First-principles data

Crystal  Symmetry  Method  Result
ZrMn2Si2  I4/mmm  r2SCAN  mean Bader charge (Zr) 1.61 e; mean Bader charge (Mn) 0.14 e; mean Bader charge (Si) -0.94 e
BaGdFe2O5  Pmma  r2SCAN+U  mean Bader charge (Ba) 1.56 e; mean Bader charge (Gd) 2.16 e; mean Bader charge (Fe) 1.58 e; mean Bader charge (O) -1.38 e
MgAu5Zn6  Immm  r2SCAN  mean Bader charge (Mg) 1.61 e; mean Bader charge (Au) -0.83 e; mean Bader charge (Zn) 0.43 e
AuZn8  I4/mmm  r2SCAN  mean Bader charge (Au) -0.89 e; mean Bader charge (Zn) 0.11 e
Sr3Mn2PuO9  P-3m1  r2SCAN+U  mean Bader charge (Sr) 1.63 e; mean Bader charge (Mn) 1.99 e; mean Bader charge (Pu) 2.42 e; mean Bader charge (O) -1.25 e
Tl4SeI2  Pbam  r2SCAN+rVV10  mean Bader charge (Tl) 0.52 e; mean Bader charge (Se) -0.91 e; mean Bader charge (I) -0.58 e
C10H10Cl4I2N2O2U  C2/m  r2SCAN+rVV10  mean Bader charge (N) -1.36 e; mean Bader charge (H) 0.22 e; mean Bader charge (U) 2.87 e; mean Bader charge (C) 0.16 e; mean Bader charge (O) -0.93 e; mean Bader charge (I) 0.26 e
K3Sc2USe6  C2/m  r2SCAN+rVV10  mean Bader charge (K) 0.79 e; mean Bader charge (Sc) 1.81 e; mean Bader charge (U) 1.86 e; mean Bader charge (Se) -1.31 e
WNi2Ir  I-4m2  r2SCAN  mean Bader charge (W) 1.06 e; mean Bader charge (Ni) -0.08 e; mean Bader charge (Ir) -0.90 e
PmAsO4  I4_1/amd  r2SCAN  mean Bader charge (Pm) 2.33 e; mean Bader charge (As) 2.84 e; mean Bader charge (O) -1.29 e
La2BiAsO6  Cmc21  r2SCAN  mean Bader charge (La) 2.18 e; mean Bader charge (Bi) 1.86 e; mean Bader charge (As) 1.69 e; mean Bader charge (O) -1.32 e
Mg3Ni2Ga9  Immm  r2SCAN  mean Bader charge (Mg) 1.60 e; mean Bader charge (Ni) -0.56 e; mean Bader charge (Ga) -0.41 e
C6H5CuN4O2S  P2_1/c  r2SCAN+rVV10  mean Bader charge (Cu) 0.68 e; mean Bader charge (C) 0.44 e; mean Bader charge (O) -0.52 e; mean Bader charge (N) -0.93 e; mean Bader charge (H) 0.26 e; mean Bader charge (S) 0.13 e
SrAgZnGa2  I-4m2  r2SCAN  mean Bader charge (Sr) 1.39 e; mean Bader charge (Ag) -0.56 e; mean Bader charge (Zn) -0.14 e; mean Bader charge (Ga) -0.34 e
Bi8AuAsCl9  P2_1/c  r2SCAN+rVV10  mean Bader charge (Bi) 0.87 e; mean Bader charge (Au) -0.59 e; mean Bader charge (As) -0.45 e; mean Bader charge (Cl) -0.66 e
BaMg5Si3  Cmcm  r2SCAN  mean Bader charge (Ba) 1.31 e; mean Bader charge (Mg) 1.52 e; mean Bader charge (Si) -2.96 e
Ag2Au8In  C2/m  r2SCAN  mean Bader charge (Ag) 0.28 e; mean Bader charge (Au) -0.19 e; mean Bader charge (In) 0.92 e
CaPbSn2Cl8  P-1  r2SCAN+rVV10  mean Bader charge (Ca) 1.61 e; mean Bader charge (Pb) 1.36 e; mean Bader charge (Sn) 1.36 e; mean Bader charge (Cl) -0.71 e
2H-NbSe2  P6_3/mmc  r2SCAN+rVV10  mean Bader charge (Nb) 1.53 e; mean Bader charge (Se) -0.76 e
La3Ga2Sn3  Cmcm  r2SCAN  mean Bader charge (La) 1.35 e; mean Bader charge (Ga) -0.68 e; mean Bader charge (Sn) -0.90 e
Zr3NiIr2Al3  P-62m  r2SCAN  mean Bader charge (Zr) 1.65 e; mean Bader charge (Ni) -2.99 e; mean Bader charge (Ir) -2.96 e; mean Bader charge (Al) 1.33 e
CuMoO3F2  P21/m  r2SCAN+U  mean Bader charge (Cu) 1.42 e; mean Bader charge (Mo) 2.96 e; mean Bader charge (O) -0.97 e; mean Bader charge (F) -0.74 e
Ba6Ge2ON  Fm-3m  r2SCAN+rVV10  mean Bader charge (Ba) 1.22 e; mean Bader charge (Ge) -1.96 e; mean Bader charge (O) -1.50 e; mean Bader charge (N) -1.88 e
YbFeTeO6  P-31c  r2SCAN+U  mean Bader charge (Yb) 2.27 e; mean Bader charge (Fe) 1.95 e; mean Bader charge (Te) 3.46 e; mean Bader charge (O) -1.28 e